When a (20-21)-oriented surface of TiCrAs [P-62m, #189] (no spin) is calculated with GGA-PBEsol, the work function is 4.14 eV.